Computed values

Task: estimate the rSCAN result for AuLiCl₂ in P3m1.
Answer: mean electron mass 0.37 m_e

Q: What does DFT-PBE give for an atomically thin sheet of MoSSe (in-plane uniaxial ε = -0.75%, ⊥ shortest lattice translation)?
A: The mean electron mass is 0.52 m_e.

Q: What does DFT-PBE give for Sr2ZrSnO6 in P4/m?
A: The mean electron mass is 0.45 m_e.

Task: estimate the DFT-r2SCAN result for Li4LaNbN4 in P2/m.
Answer: mean electron mass 0.52 m_e

Q: What does GFN1-xTB (tight binding) give for HfSi₅N₈ in I4̄?
A: The mean electron mass is 4.35 m_e.

Q: What does DFT-PBEsol give for β-GaInO₃ (-1.5% equibiaxial strain in (001))?
A: The mean electron mass is 0.21 m_e.

Q: What does DFT-PBEsol give for GaIn₂AlAs₄ in P4̄2m (remark: doubtful: the gap is so narrow that the bands may be inverted)?
A: The mean electron mass is 0.02 m_e.

Q: What does DFT-PBE give for Zr2Co2BiSb in R3m?
A: The mean electron mass is 1.71 m_e.

Q: What does DFT-PBE give for Lu2GaAlO6 in Cm?
A: The mean electron mass is 0.35 m_e.

Task: estimate the DFT (LDA) result for an atomically thin sheet of ordered GaSe₀.₂₅S₀.₇₅ (in-plane uniaxial ε = +1.6%, ⊥ shortest lattice translation).
Answer: mean electron mass 0.19 m_e

Q: What does DFT-PBE give for a sheet of GeCrTe3?
A: The mean electron mass is 0.63 m_e.

Task: estimate the rev-vdW-DF2 result for ZnPbTe₂ in R3m.
Answer: mean electron mass 0.38 m_e

Q: What does DFT-PBEsol give for Pb2BiNbO6 in Pmm2 (on the lattice of Ba2BiNbO6)?
A: The mean electron mass is 0.46 m_e.

Q: What does PBE+D3(BJ) give for Ga₂AlN₃ in P6̄m2?
A: The mean electron mass is 0.22 m_e.

Q: What does DFT-PBEsol give for a sheet of CuInP2Se6 (-1% uniaxial strain along a shortest lattice vector)?
A: The mean electron mass is 0.16 m_e.

Task: estimate the DFT-PBE result for In₂Sc₂YN₅ in R3m (-3% equibiaxial strain in (0001)).
Answer: mean electron mass 0.52 m_e

Q: What does PBE+D3(BJ) give for ordered Ge₂.₅Si₀.₅N₄ in F4̄3m (uniaxial strain ∥ [111]: +4.5%)?
A: The mean electron mass is 0.35 m_e.

Q: What does DFT-PBEsol give for ordered Zn₀.₇₅Hg₀.₂₅Se in Pm (-1.5% equibiaxial strain in (010))?
A: The mean electron mass is 0.06 m_e.

Task: estimate the DFT (LDA) result for InSc₆N₇ in Immm (3 GPa) (remark: doubtful: the gap is so narrow that the bands may be inverted).
Answer: mean electron mass 0.23 m_e

Q: What does DFT-PBEsol give for Hf₂PbBaO₆ in P4/mmm (+1.5% equibiaxial strain in (110)) (remark: doubtful)?
A: The mean electron mass is 0.82 m_e.

Q: What does GLLB-SC give for Ti₂SrBaO₆ in P4/mmm (-1.5% biaxial strain parallel to (110), zero out-of-plane strain)?
A: The mean electron mass is 0.73 m_e.

Task: estimate the DFT-PBE result for Pb₂SbBr in P3m1 (+1.5% biaxial strain parallel to (0001), zero out-of-plane strain).
Answer: mean electron mass 0.36 m_e

Q: What does DFT-r2SCAN give for SnMgO₃ in Pnma?
A: The mean electron mass is 0.31 m_e.

Task: estimate the DFT-r2SCAN result for HfNiO₃ in R3c (constrained to the NiTiO₃ lattice) (remark: doubtful).
Answer: mean electron mass 4.98 m_e